DFT results

With HSE06 + spin-orbit coupling, we obtain for AgCu2SbS4 (space group I-42m, tetragonal) a Sa (undoped, 600 K) of -313 μV/K, a Sa (undoped, 900 K) of -158 μV/K, a c-axis Seebeck coefficient αc (undoped, T = 600 K) of -384 μV/K and a c-axis Seebeck coefficient αc (undoped, T = 900 K) of -216 μV/K. With r2SCAN + spin-orbit coupling, we obtain for CaCu5-type LaNi5 (space group P6/mmm) a magnetic anisotropy energy density of 0.021 MJ/m³ and a MCA energy of 0.0022 meV per magnetic atom. Calculations on La8CoIrPd2 (space group P2/m, monoclinic) with r2SCAN yield a main component Vzz of the EFG tensor at Ir of -22.4 ×10²¹ V/m² and an electric field gradient asymmetry η at the iridium nucleus of 0.90. With r2SCAN, we obtain for recoil-free γ-ray resonance absorption by iridium-193 in SrIr2Ga2 (space group Fddd, orthorhombic) a QS(Ir) of 4.94 mm/s, a main component Vzz of the EFG tensor at Ir of 32.0 ×10²¹ V/m² and an electric field gradient asymmetry η at the iridium nucleus of 0.08. With r2SCAN shifted to the HSE06 gap, we obtain for RbAg2F4 (space group C2/c, monoclinic) a 589 nm absorption coefficient due to k-conserving transitions of 34 per μm. With r2SCAN + spin-orbit coupling, we obtain for BaEu(OH)2Cl2 (space group P3m1, trigonal) a magnetic anisotropy energy density of 0.39 MJ/m³ and a MCA energy of 0.38 meV per magnetic atom. Calculations on FrTiPo2 (space group C2/c, monoclinic) with r2SCAN+rVV10 shifted to the HSE06 gap yield a 589 nm absorption coefficient due to k-conserving transitions of 5.8 per μm. Calculations on electrons in Ba5Bi2O10 (space group Cc) with r2SCAN + spin-orbit coupling yield a Seebeck coefficient (1e+18 cm⁻³ doping, 300 K) of -441 μV/K, a Seebeck coefficient (1e+19 cm⁻³ doping, 300 K) of -248 μV/K, a Seebeck coefficient (1e+20 cm⁻³ doping, 300 K) of -88 μV/K and a Seebeck coefficient (1e+21 cm⁻³ doping, 300 K) of -8 μV/K. Calculations on C5H11GdO8 (space group P2_1/m, monoclinic) with r2SCAN + spin-orbit coupling yield a Gd orbital magnetic moment (spin quantization axis along b) of 0.015 Bohr magnetons and a Gd orbital moment for magnetization along [−0.05 0 1] of 0.014 Bohr magnetons. Experiment gives LaPt (Cmcm) a formation enthalpy of -199 kJ/mol (298 K, high temperature calorimetry). With PBE0, we obtain for LaPt (space group Cmcm, orthorhombic) an E_f of -1.3 eV atom⁻¹. With r2SCAN with HSE06 band edges, we obtain for substitutional nitrogen on the oxygen site (N_O) in SrCa2O3 (space group P-3m1, trigonal) (Wyckoff site 1b, x = 0, y = 0, z = 0.5) an emission linewidth at room temperature for hole capture by the -1 charge state of 0.60 eV. Calculations on Hg2NiTeO6 (space group R-3, rhombohedral) with r2SCAN+U yield a main component Vzz of the EFG tensor at Hg of 33.9 ×10²¹ V/m², an electric field gradient asymmetry η at the mercury nucleus of 0.00, an abs(CQ) for Hg of 318 MHz and a max. NQR freq. (Hg) of 159 MHz. Calculations on Fd-3m Si(111) on Pmn21 Cu2MgSiSe4(010) with r2SCAN+rVV10 yield a W_sep of 1.11 J m⁻² and a potential step due to the interface dipole of 0.40 eV. Calculations on a neutral Si vacancy in 3C-SiC (space group F-43m) (Si-rich) with r2SCAN yield a formation energy without structural relaxation of 8.35 eV and a change in net magnetisation of 0.0 Bohr magnetons. Calculations on Zr2CoNi (space group P2_1/m, monoclinic) with r2SCAN (remark: The state that began with all its spins parallel has lost its moments, and lies 6.1 meV per spin above this order in r2SCAN, which is far less than parallel spins do in the model. So its spins don't follow the model, and none of these values can be relied on) yield a TN of 196 K, a TMF of 257 K, a TCW of -70 K, a spin wave (SW) bandwidth WSW of 236 meV and a maximum magnon velocity of 68 km s⁻¹. With r2SCAN, we obtain for the 197Au Mössbauer spectrum of LaAu4Cd2 (space group I4/mmm) a QS(Au) of 1.08 mm/s, a main component Vzz of the EFG tensor at Au of 10.2 ×10²¹ V/m² and an electric field gradient asymmetry η at the gold nucleus of 0.03.